Relaxed structures from a DFT study of the P vacancy at the In core of the 30° Shockley partial in InP (F-43m)

They can include metastable forms and reference structures, such as a clean host or a free molecule. Learned potentials proposed many of the starting structures, and made any amorphous part.

The defect in the perfect supercell (In288P287, charge +1), relaxed in r2SCAN:
575
Lattice="21.7031 -20.4618 0 21.7031 20.4618 0 0 0 16.707" pbc="T T T"
P 21.703 -17.902 -0.001
In 24.117 -17.05 -0.001
P 16.878 -14.496 -0.001
P 24.113 -14.493 -0.001
In 19.289 -13.64 0
In 26.525 -13.642 0
P 12.057 -11.086 -0.001
P 19.289 -11.083 -0.001
P 26.523 -11.084 -0.001
In 14.467 -10.23 -0.001
In 21.7 -10.229 0
In 28.932 -10.234 0.003
P 14.468 -7.673 -0.001
P 21.699 -7.672 0
P 28.924 -7.677 0.001
In 9.646 -6.822 0
In 16.878 -6.818 0
In 24.109 -6.82 0.001
In 31.32 -6.814 0.012
P 9.645 -4.264 0
P 16.88 -4.26 0
P 24.113 -4.262 0.001
P 38.585 -4.278 0.033
In 4.826 -3.411 0
In 12.057 -3.409 -0.001
In 19.291 -3.406 0
In 26.522 -3.41 0.004
P 4.824 -0.853 0
P 12.057 -0.851 -0.001
P 26.525 -0.853 -0.002
P 19.29 -0.848 0
P 40.996 -0.849 0.002
In 0.009 0.005 0
In 7.237 0.001 -0.001
In 14.468 0.003 0
In 21.702 0.002 0
In 36.145 -0.002 0.022
P 7.235 2.559 0
P 14.468 2.563 0
P 21.702 2.56 0
In 9.646 3.412 -0.001
In 16.878 3.417 0
In 24.114 3.41 0
In 31.349 3.402 0.002
In 38.58 3.41 0.004
P 9.645 5.973 0
P 16.877 5.979 0
P 24.115 5.968 0.001
P 31.351 5.959 0
In 12.055 6.824 0
In 19.292 6.819 0.001
In 26.527 6.818 0
In 33.759 6.819 -0.001
P 12.053 9.389 0.003
P 19.293 9.379 0.004
P 26.527 9.376 0
In 21.707 10.227 0.001
In 28.94 10.226 0
P 21.705 12.787 0.003
P 28.938 12.784 0
In 24.12 13.639 0.001
P 24.114 16.198 0.001
In 19.319 17.061 0.004
P 34.943 -4.253 1.972
In 32.576 -0.063 2.048
In 20.5 -17.047 2.088
P 20.497 -14.492 2.088
P 27.73 -14.494 2.088
In 15.673 -13.641 2.088
In 22.909 -13.639 2.088
P 15.673 -11.085 2.087
P 22.907 -11.082 2.088
P 30.14 -11.084 2.089
In 10.851 -10.233 2.088
In 18.084 -10.229 2.088
In 25.318 -10.23 2.088
In 32.546 -10.228 2.093
P 10.851 -7.675 2.088
P 18.084 -7.671 2.088
P 25.317 -7.672 2.088
P 32.552 -7.671 2.084
In 13.262 -6.82 2.088
In 20.495 -6.817 2.089
In 27.725 -6.819 2.091
In 34.958 -6.802 2.102
P 6.028 -4.266 2.089
P 13.263 -4.262 2.088
P 20.497 -4.259 2.089
P 27.76 -4.262 2.075
In 8.441 -3.411 2.088
In 15.674 -3.407 2.088
In 22.909 -3.408 2.09
In 30.182 -3.413 2.065
In 37.343 -3.402 2.105
P 1.206 -0.853 2.088
P 8.44 -0.853 2.088
P 22.909 -0.851 2.089
P 30.151 -0.862 2.074
P 37.381 -0.85 2.088
P 15.674 -0.849 2.088
In 3.62 0 2.088
In 10.852 0.001 2.088
In 18.084 0.005 2.089
In 25.32 0 2.088
In 39.791 0.007 2.092
P 32.568 2.509 2.067
P 3.617 2.557 2.088
P 10.851 2.561 2.088
P 18.083 2.565 2.089
P 25.32 2.557 2.088
P 39.79 2.56 2.088
In 6.029 3.41 2.088
In 13.262 3.414 2.088
In 20.497 3.412 2.089
In 27.732 3.407 2.087
In 34.962 3.406 2.086
P 13.261 5.975 2.088
P 20.496 5.971 2.09
P 27.733 5.964 2.088
P 34.965 5.962 2.086
In 8.438 6.819 2.089
In 15.667 6.838 2.083
In 22.909 6.819 2.09
In 30.145 6.813 2.089
P 15.662 9.406 2.079
P 22.909 9.378 2.091
P 30.144 9.371 2.089
In 18.083 10.231 2.089
In 25.322 10.228 2.089
P 18.08 12.792 2.092
P 25.32 12.786 2.09
In 20.498 13.637 2.088
In 27.734 13.637 2.089
P 20.494 16.196 2.095
In 22.912 17.053 2.089
In 33.761 -3.416 4.121
P 21.703 -17.903 4.176
In 24.116 -17.05 4.176
P 16.881 -14.491 4.176
P 24.113 -14.493 4.176
In 19.292 -13.637 4.176
In 26.524 -13.642 4.176
P 12.057 -11.088 4.175
P 19.291 -11.081 4.176
P 26.522 -11.085 4.176
In 14.468 -10.231 4.176
In 21.702 -10.227 4.176
In 28.932 -10.234 4.177
P 14.468 -7.673 4.176
P 21.702 -7.67 4.176
P 28.934 -7.676 4.176
In 9.646 -6.823 4.177
In 16.879 -6.818 4.176
In 24.112 -6.818 4.177
In 31.344 -6.829 4.174
P 9.645 -4.265 4.177
P 16.881 -4.259 4.177
P 24.128 -4.261 4.173
P 31.357 -4.271 4.166
P 38.572 -4.261 4.174
In 4.822 -3.412 4.177
In 12.057 -3.41 4.176
In 19.292 -3.405 4.178
In 26.544 -3.412 4.166
P 4.822 -0.855 4.176
P 12.057 -0.851 4.176
P 26.534 -0.855 4.172
P 33.771 -0.864 4.163
P 19.291 -0.846 4.178
P 40.996 -0.85 4.176
In 0.003 0.003 4.177
In 7.235 -0.001 4.176
In 14.468 0.003 4.176
In 21.703 0.002 4.177
In 28.946 -0.007 4.168
In 36.175 0.006 4.177
P 28.944 2.549 4.171
P 7.233 2.556 4.176
P 14.467 2.563 4.176
P 21.702 2.56 4.178
P 36.174 2.559 4.174
In 9.645 3.409 4.177
In 16.876 3.421 4.175
In 24.115 3.409 4.178
In 31.361 3.382 4.16
In 38.584 3.416 4.177
P 31.356 5.944 4.169
P 9.643 5.967 4.177
P 16.872 5.983 4.174
P 24.114 5.967 4.178
In 12.053 6.82 4.177
In 19.288 6.823 4.177
In 26.527 6.817 4.177
In 33.76 6.817 4.174
P 12.052 9.38 4.177
P 19.286 9.383 4.178
P 26.526 9.375 4.178
In 14.459 10.236 4.179
In 21.701 10.23 4.177
In 28.94 10.224 4.178
P 14.461 12.797 4.181
P 21.698 12.789 4.178
P 28.938 12.782 4.178
In 16.872 13.643 4.181
In 24.114 13.639 4.177
P 24.11 16.197 4.178
In 19.282 17.058 4.179
In 20.5 -17.047 6.264
P 20.497 -14.491 6.264
P 27.729 -14.495 6.265
In 15.675 -13.638 6.264
In 22.909 -13.639 6.264
P 15.675 -11.082 6.264
P 22.907 -11.082 6.265
P 30.139 -11.085 6.265
In 10.852 -10.235 6.264
In 18.085 -10.227 6.264
In 25.317 -10.23 6.265
P 10.851 -7.677 6.264
P 18.086 -7.67 6.264
P 25.319 -7.673 6.264
P 32.551 -7.676 6.264
In 13.262 -6.82 6.264
In 20.496 -6.816 6.264
In 27.729 -6.822 6.264
In 34.956 -6.814 6.269
P 6.026 -4.266 6.265
P 13.263 -4.262 6.264
P 20.505 -4.258 6.264
P 27.742 -4.265 6.262
P 34.955 -4.257 6.253
In 8.439 -3.412 6.265
In 15.674 -3.407 6.265
In 22.919 -3.409 6.263
In 30.152 -3.413 6.258
In 37.367 -3.408 6.264
P 1.206 -0.853 6.264
P 8.439 -0.854 6.265
P 22.914 -0.851 6.264
P 30.15 -0.859 6.261
P 37.381 -0.852 6.262
P 15.673 -0.848 6.265
In 3.619 0 6.264
In 10.851 -0.001 6.265
In 18.083 0.009 6.265
In 25.326 -0.003 6.262
In 32.559 -0.012 6.256
In 39.791 0.007 6.263
P 32.562 2.544 6.261
P 3.616 2.557 6.264
P 10.85 2.558 6.265
P 18.08 2.57 6.266
P 25.326 2.555 6.263
P 39.79 2.561 6.263
In 6.029 3.409 6.265
In 13.261 3.412 6.265
In 20.494 3.414 6.265
In 27.738 3.403 6.261
In 34.968 3.412 6.262
P 13.26 5.971 6.266
P 20.493 5.973 6.266
P 27.736 5.961 6.263
P 34.967 5.967 6.263
In 8.437 6.818 6.265
In 15.669 6.827 6.267
In 22.907 6.821 6.265
In 30.151 6.802 6.261
P 15.667 9.389 6.268
P 22.905 9.379 6.266
P 30.147 9.363 6.263
In 10.845 10.228 6.265
In 18.08 10.233 6.267
In 25.319 10.228 6.265
P 18.079 12.793 6.268
P 25.317 12.787 6.266
In 20.494 13.642 6.266
In 27.731 13.637 6.265
P 20.488 16.201 6.265
In 22.904 17.053 6.265
In 36.175 0.009 8.343
P 21.704 -17.902 8.352
In 24.116 -17.05 8.353
P 16.881 -14.491 8.352
P 24.113 -14.493 8.353
In 19.292 -13.637 8.352
In 26.524 -13.642 8.353
P 12.058 -11.087 8.353
P 19.291 -11.08 8.353
P 26.522 -11.084 8.353
In 14.468 -10.23 8.352
In 21.702 -10.227 8.353
In 28.932 -10.234 8.352
P 14.468 -7.673 8.353
P 21.702 -7.67 8.353
P 28.933 -7.676 8.353
In 9.646 -6.823 8.352
In 16.879 -6.817 8.353
In 24.113 -6.819 8.352
In 31.342 -6.828 8.35
P 9.645 -4.265 8.353
P 16.882 -4.259 8.352
P 24.124 -4.261 8.354
P 31.354 -4.27 8.354
P 38.571 -4.26 8.356
In 4.822 -3.412 8.353
In 12.057 -3.41 8.353
In 19.293 -3.405 8.351
In 26.538 -3.412 8.354
In 33.757 -3.411 8.372
P 4.822 -0.855 8.353
P 12.057 -0.851 8.353
P 26.532 -0.855 8.353
P 33.769 -0.859 8.354
P 19.291 -0.846 8.352
P 40.996 -0.849 8.35
In 0.004 0.004 8.351
In 7.235 -0.002 8.353
In 14.468 0.004 8.354
In 21.704 0.002 8.351
In 28.942 -0.004 8.35
P 7.233 2.557 8.353
P 14.467 2.564 8.354
P 21.703 2.56 8.351
P 28.943 2.551 8.353
P 36.174 2.561 8.351
In 9.645 3.409 8.353
In 16.875 3.423 8.357
In 24.116 3.409 8.35
In 31.358 3.391 8.356
In 38.586 3.417 8.35
P 9.643 5.968 8.353
P 16.871 5.986 8.361
P 24.115 5.967 8.351
P 31.355 5.95 8.355
In 12.053 6.82 8.353
In 19.288 6.824 8.355
In 26.528 6.816 8.351
In 33.761 6.818 8.352
P 12.052 9.38 8.354
P 19.285 9.384 8.357
P 26.527 9.374 8.351
In 14.459 10.237 8.357
In 21.7 10.231 8.355
In 28.941 10.223 8.35
P 14.46 12.799 8.361
P 21.697 12.79 8.355
P 28.938 12.782 8.351
In 16.872 13.643 8.355
In 24.113 13.639 8.354
P 24.109 16.197 8.353
In 19.284 17.058 8.351
In 20.501 -17.046 10.44
P 20.497 -14.491 10.441
P 27.73 -14.494 10.442
In 15.674 -13.64 10.44
In 22.909 -13.638 10.441
P 15.673 -11.083 10.441
P 22.907 -11.081 10.442
P 30.138 -11.084 10.441
In 10.852 -10.233 10.441
In 18.084 -10.228 10.441
In 25.318 -10.23 10.441
In 32.546 -10.232 10.438
P 10.851 -7.675 10.441
P 18.084 -7.671 10.441
P 25.317 -7.672 10.441
P 32.549 -7.673 10.442
In 13.262 -6.82 10.441
In 20.495 -6.817 10.441
In 27.726 -6.822 10.439
In 34.955 -6.814 10.444
P 6.028 -4.266 10.44
P 13.263 -4.262 10.441
P 20.498 -4.259 10.44
P 27.747 -4.264 10.449
In 8.441 -3.411 10.441
In 15.675 -3.407 10.441
In 22.909 -3.408 10.439
In 30.159 -3.408 10.441
In 37.358 -3.392 10.428
P 1.206 -0.853 10.44
P 8.44 -0.853 10.441
P 22.909 -0.851 10.44
P 30.147 -0.857 10.447
P 15.674 -0.849 10.441
P 37.384 -0.844 10.433
In 3.62 0 10.441
In 10.852 0.002 10.442
In 18.085 0.005 10.441
In 25.32 0 10.439
In 32.562 -0.034 10.45
In 39.797 0.01 10.434
P 3.616 2.557 10.441
P 10.851 2.561 10.442
P 18.084 2.565 10.441
P 25.321 2.557 10.44
P 39.791 2.563 10.439
In 6.029 3.41 10.441
In 13.262 3.415 10.443
In 20.497 3.411 10.44
In 27.732 3.407 10.439
In 34.965 3.41 10.439
P 13.26 5.977 10.444
P 20.497 5.97 10.441
P 27.733 5.964 10.44
P 34.966 5.965 10.442
In 8.437 6.818 10.441
In 22.91 6.819 10.44
In 30.145 6.813 10.439
P 22.909 9.378 10.44
P 30.145 9.371 10.44
In 18.082 10.233 10.446
In 25.323 10.228 10.44
P 18.076 12.794 10.447
P 25.321 12.786 10.44
In 20.495 13.638 10.446
In 27.735 13.637 10.44
P 20.49 16.197 10.437
In 22.91 17.053 10.442
P 34.954 -4.257 10.519
P 32.564 2.529 10.452
In 15.666 6.843 10.452
P 15.658 9.413 10.461
P 21.703 -17.902 12.529
In 24.117 -17.05 12.53
P 16.879 -14.494 12.53
P 24.113 -14.493 12.53
In 19.291 -13.639 12.529
In 26.525 -13.642 12.53
P 12.057 -11.086 12.53
P 19.289 -11.082 12.53
P 26.522 -11.084 12.531
In 14.468 -10.23 12.53
In 21.7 -10.229 12.53
In 28.931 -10.235 12.528
P 14.468 -7.673 12.53
P 21.7 -7.671 12.53
P 28.924 -7.677 12.531
In 9.647 -6.822 12.529
In 16.879 -6.818 12.53
In 24.11 -6.819 12.529
In 31.327 -6.83 12.52
P 9.646 -4.264 12.529
P 16.88 -4.26 12.53
P 24.114 -4.262 12.528
P 38.576 -4.274 12.509
In 4.826 -3.411 12.529
In 12.057 -3.409 12.529
In 19.291 -3.406 12.529
In 26.522 -3.408 12.527
P 4.824 -0.853 12.529
P 12.057 -0.851 12.53
P 26.525 -0.852 12.529
P 19.29 -0.848 12.529
P 40.996 -0.849 12.527
In 0.009 0.005 12.529
In 7.237 0.001 12.53
In 14.468 0.003 12.53
In 21.702 0.002 12.528
In 28.935 -0.001 12.534
In 36.166 0.007 12.504
P 7.235 2.56 12.53
P 14.468 2.563 12.53
P 21.702 2.56 12.529
P 28.937 2.554 12.529
P 36.17 2.556 12.531
In 9.646 3.413 12.53
In 16.878 3.417 12.53
In 24.114 3.41 12.529
In 31.348 3.402 12.528
In 38.582 3.414 12.524
P 9.646 5.974 12.531
P 16.877 5.979 12.531
P 24.115 5.968 12.529
P 31.351 5.959 12.528
In 12.056 6.825 12.532
In 19.293 6.82 12.53
In 26.527 6.818 12.528
In 33.759 6.819 12.529
P 12.053 9.391 12.531
P 19.293 9.38 12.529
P 26.527 9.376 12.529
In 21.707 10.227 12.53
In 28.94 10.226 12.529
P 21.706 12.787 12.529
P 28.938 12.784 12.529
In 16.88 13.622 12.544
In 24.12 13.639 12.529
P 24.114 16.197 12.529
In 19.314 17.061 12.529
P 31.352 -4.275 12.558
P 33.775 -0.894 12.565
In 14.449 10.267 12.556
P 14.438 12.861 12.573
In 33.764 -3.455 12.664
In 20.502 -17.048 14.618
P 20.495 -14.493 14.618
P 27.735 -14.488 14.618
In 15.673 -13.64 14.618
In 22.908 -13.64 14.618
P 15.673 -11.084 14.618
P 22.905 -11.083 14.618
P 30.147 -11.069 14.619
In 10.851 -10.233 14.618
In 18.084 -10.229 14.618
In 25.316 -10.232 14.619
P 10.851 -7.675 14.618
P 18.084 -7.671 14.618
P 25.313 -7.674 14.618
P 32.533 -7.645 14.623
In 13.262 -6.82 14.618
In 20.494 -6.817 14.618
In 27.721 -6.822 14.62
In 34.907 -6.73 14.649
P 6.029 -4.265 14.618
P 13.263 -4.262 14.618
P 20.497 -4.26 14.618
P 27.72 -4.266 14.618
In 8.441 -3.411 14.618
In 15.674 -3.408 14.618
In 22.908 -3.408 14.618
In 30.122 -3.417 14.633
In 37.631 -3.309 14.629
P 1.208 -0.851 14.618
P 8.441 -0.852 14.618
P 22.907 -0.851 14.618
P 30.147 -0.859 14.616
P 15.674 -0.849 14.618
P 37.364 -0.815 14.619
In 3.623 0.002 14.618
In 10.852 0.001 14.618
In 18.085 0.005 14.618
In 25.317 0 14.618
In 32.557 0 14.634
In 39.816 0.017 14.618
P 3.619 2.56 14.618
P 10.851 2.561 14.618
P 18.084 2.565 14.618
P 25.32 2.557 14.618
P 32.555 2.551 14.618
P 39.785 2.565 14.618
In 6.032 3.414 14.618
In 13.262 3.413 14.619
In 20.497 3.411 14.618
In 27.73 3.409 14.618
In 34.962 3.411 14.619
P 13.261 5.975 14.619
P 20.497 5.97 14.619
P 27.732 5.966 14.618
P 34.966 5.965 14.618
In 8.443 6.828 14.619
In 15.671 6.828 14.619
In 22.91 6.819 14.618
In 30.144 6.814 14.618
P 15.672 9.395 14.62
P 22.91 9.377 14.619
P 30.144 9.372 14.618
In 10.858 10.237 14.621
In 18.093 10.222 14.62
In 25.323 10.228 14.618
P 18.096 12.784 14.62
P 25.321 12.787 14.618
In 20.511 13.637 14.619
In 27.735 13.638 14.618
P 20.499 16.197 14.619
In 22.918 17.054 14.618
In 33.877 -3.562 16.385
P 31.401 -4.266 16.671
P 33.784 -0.966 16.655
In 28.935 -0.002 16.7
P 28.938 2.554 16.705
P 36.169 2.55 16.704
In 14.453 10.253 16.692
P 14.451 12.841 16.697
In 16.886 13.619 16.701
